Simulation summary

Crystal	Symmetry	Case	Functional	Remark	Result
tungsten mononitride	-	thin (10-10)-oriented layer, ≈8-Å-thick layer	GGA-PBE	-	D(E) averaged from about 0.2 eV below to about 0.2 eV above E_F 0.513 states/eV per atom
hexagonal WCo	P-6m2, no. 187	(11-20) surface plane, thickness t = 8.1 Å	r²SCAN	-	D(E) averaged from about 0.2 eV below to about 0.2 eV above E_F 0.780 states/eV per atom; spin polarisation in the vicinity of the Fermi level 9.83 %; largest on-site spin moment 1.630 μ_B
TiS	-	(10-10) film, about 8 Å thick, with Se for the outermost S	r²SCAN	-	D(E) averaged from about 0.2 eV below to about 0.2 eV above E_F 0.510 states/eV per atom; spin polarisation in the vicinity of the Fermi level 58.73 %; largest on-site spin moment 0.732 μ_B
monoclinic manganese phosphorus triselenide	C2/m, no. 12	2D sheet, thickness of 2 layers	LDA	-	D(E) averaged from about 0.2 eV below to about 0.2 eV above E_F 0.420 states/eV per atom; spin polarisation in the vicinity of the Fermi level 55.05 %; largest on-site spin moment 3.932 μ_B
Au5CuSn6	C2/m	(100) surface, 13.2 Å film	GGA-PBEsol	-	D(E) averaged from about 0.2 eV below to about 0.2 eV above E_F 0.439 states/eV per atom
C16 Zr2Ni	-	(101) surface plane, thickness t = 6.1 Å	PW91	-	D(E) averaged from about 0.2 eV below to about 0.2 eV above E_F 1.243 states/eV per atom
cubic GdLi	Pm-3m, no. 221	(110) surface plane, thickness t = 5.2 Å	GGA-PBE	doubtful	D(E) averaged from about 0.2 eV below to about 0.2 eV above E_F 1.739 states/eV per atom; spin polarisation in the vicinity of the Fermi level -27.45 %
triclinic PdBiSb	P-1, no. 2	(010) surface plane, thickness t = 10.9 Å	LDA	-	D(E) averaged from about 0.2 eV below to about 0.2 eV above E_F 0.474 states/eV per atom
rhombohedral WTiC2	R-3m, no. 166	(11-20) surface plane, thickness t = 7.6 Å	r²SCAN	-	D(E) averaged from about 0.2 eV below to about 0.2 eV above E_F 0.464 states/eV per atom
lithium vanadium oxyfluoride	-	thin (100)-oriented layer, slab thickness of about 9 Å, indexed in the ordered cell, V atoms nearest the surface replaced with Ni	r²SCAN	-	D(E) averaged from about 0.2 eV below to about 0.2 eV above E_F 0.161 states/eV per atom; spin polarisation in the vicinity of the Fermi level 99.95 %; largest on-site spin moment 1.304 μ_B
MnP-type ruthenium monophosphide	-	-	GGA-PBEsol	-	D(E) averaged from about 0.2 eV below to about 0.2 eV above E_F 0.523 states/eV per atom
PtSn4	Ccce	(001) surface, 9.6 Å film	r²SCAN	-	D(E) averaged from about 0.2 eV below to about 0.2 eV above E_F 0.446 states/eV per atom